Computed values

r2SCAN meta-GGA run on BaO6PtRh (space group P312) finished: mean Bader basin volume (Ba) = 26.0 Å³, mean Bader basin volume (Pt) = 12.2 Å³, mean Bader basin volume (Rh) = 10.3 Å³, mean Bader basin volume (O) = 14.5 Å³
r2SCAN meta-GGA run on SbTiV (space group Pmmn) finished: mean Bader basin volume (Ti) = 12.3 Å³, mean Bader basin volume (V) = 13.4 Å³, mean Bader basin volume (Sb) = 28.0 Å³
r2SCAN+U run on O3SrV (space group P2_1/m) finished: mean Bader basin volume (Sr) = 17.2 Å³, mean Bader basin volume (V) = 8.2 Å³, mean Bader basin volume (O) = 16.6 Å³
r2SCAN meta-GGA run on Mg3Ag4Ga (space group Immm) finished: mean Bader basin volume (Mg) = 6.3 Å³, mean Bader basin volume (Ag) = 23.7 Å³, mean Bader basin volume (Ga) = 28.6 Å³
r2SCAN+U+rVV10 run on AgBr6K2Ni (space group I4/m) finished: mean Bader basin volume (K) = 22.2 Å³, mean Bader basin volume (Ag) = 17.8 Å³, mean Bader basin volume (Ni) = 11.1 Å³, mean Bader basin volume (Br) = 34.1 Å³
r2SCAN+U run on CrMoNbO6 (space group C2/c) finished: mean Bader basin volume (Cr) = 7.6 Å³, mean Bader basin volume (Nb) = 8.8 Å³, mean Bader basin volume (Mo) = 10.7 Å³, mean Bader basin volume (O) = 11.9 Å³
r2SCAN meta-GGA run on HfTi2Ru (space group P4/mmm) finished: mean Bader basin volume (Hf) = 22.2 Å³, mean Bader basin volume (Ti) = 11.8 Å³, mean Bader basin volume (Ru) = 21.8 Å³
r2SCAN meta-GGA run on Mg5Pd6Pt (space group Immm) finished: mean Bader basin volume (Mg) = 5.4 Å³, mean Bader basin volume (Pd) = 22.8 Å³, mean Bader basin volume (Pt) = 21.5 Å³
r2SCAN+U run on AgCl6PbPu (space group P4_2nm) finished: mean Bader basin volume (Ag) = 20.2 Å³, mean Bader basin volume (Pb) = 24.6 Å³, mean Bader basin volume (Pu) = 20.9 Å³, mean Bader basin volume (Cl) = 33.7 Å³
r2SCAN+rVV10 run on C4H10BClN2O (space group P-1) finished: mean Bader basin volume (C) = 9.1 Å³, mean Bader basin volume (H) = 6.6 Å³, mean Bader basin volume (B) = 2.6 Å³, mean Bader basin volume (O) = 13.7 Å³, mean Bader basin volume (N) = 15.2 Å³, mean Bader basin volume (Cl) = 28.0 Å³
r2SCAN meta-GGA run on In4Mg3Sr2 (space group Cmce) finished: mean Bader basin volume (Sr) = 22.1 Å³, mean Bader basin volume (Mg) = 10.4 Å³, mean Bader basin volume (In) = 43.7 Å³
r2SCAN+rVV10 run on AgPd2Te4 (space group P2/m) finished: mean Bader basin volume (Ag) = 19.1 Å³, mean Bader basin volume (Pd) = 18.4 Å³, mean Bader basin volume (Te) = 29.0 Å³
r2SCAN+rVV10 run on InSe6Sn5 (space group C2/m) finished: mean Bader basin volume (In) = 22.2 Å³, mean Bader basin volume (Sn) = 23.3 Å³, mean Bader basin volume (Se) = 29.8 Å³
r2SCAN meta-GGA run on Al9Cu2Y (space group I4_1/amd) finished: mean Bader basin volume (Y) = 17.2 Å³, mean Bader basin volume (Cu) = 21.1 Å³, mean Bader basin volume (Al) = 15.2 Å³
r2SCAN meta-GGA run on Al2CoHf3Zr3 (space group P-62m) finished: mean Bader basin volume (Hf) = 18.4 Å³, mean Bader basin volume (Zr) = 18.1 Å³, mean Bader basin volume (Co) = 20.9 Å³, mean Bader basin volume (Al) = 24.1 Å³
r2SCAN meta-GGA run on BaCa4Mg2 (space group Cmmm) finished: mean Bader basin volume (Ba) = 38.3 Å³, mean Bader basin volume (Ca) = 31.7 Å³, mean Bader basin volume (Mg) = 63.2 Å³
r2SCAN meta-GGA run on Au2CuSc3Zn3 (space group P-62m) finished: mean Bader basin volume (Sc) = 11.2 Å³, mean Bader basin volume (Cu) = 17.0 Å³, mean Bader basin volume (Au) = 27.4 Å³, mean Bader basin volume (Zn) = 17.1 Å³
r2SCAN meta-GGA run on Ag2Ba5Sn (space group I4/mcm) finished: mean Bader basin volume (Ba) = 36.1 Å³, mean Bader basin volume (Ag) = 41.7 Å³, mean Bader basin volume (Sn) = 63.1 Å³
r2SCAN+rVV10 run on RbEuAsS3 (space group P21/c) finished: mean Bader basin volume (Rb) = 26.5 Å³, mean Bader basin volume (Eu) = 19.9 Å³, mean Bader basin volume (As) = 20.9 Å³, mean Bader basin volume (S) = 29.9 Å³
r2SCAN meta-GGA run on La6MgSc2 (space group C2/m) finished: mean Bader basin volume (La) = 35.6 Å³, mean Bader basin volume (Sc) = 26.3 Å³, mean Bader basin volume (Mg) = 28.8 Å³
r2SCAN meta-GGA run on BaGePd2Sb (space group P4/nmm) finished: mean Bader basin volume (Ba) = 25.1 Å³, mean Bader basin volume (Pd) = 21.7 Å³, mean Bader basin volume (Ge) = 19.7 Å³, mean Bader basin volume (Sb) = 25.9 Å³
r2SCAN+U run on Mn3(P2O7)2 (space group P-1) finished: mean Bader basin volume (Mn) = 10.4 Å³, mean Bader basin volume (P) = 2.8 Å³, mean Bader basin volume (O) = 15.8 Å³
r2SCAN meta-GGA run on BaNiPtGe2 (space group I-4m2) finished: mean Bader basin volume (Ba) = 26.3 Å³, mean Bader basin volume (Ni) = 15.3 Å³, mean Bader basin volume (Pt) = 23.6 Å³, mean Bader basin volume (Ge) = 21.1 Å³
r2SCAN+rVV10 run on Y4Bi2S9 (space group P-3c1) finished: mean Bader basin volume (Y) = 14.8 Å³, mean Bader basin volume (Bi) = 22.2 Å³, mean Bader basin volume (S) = 31.4 Å³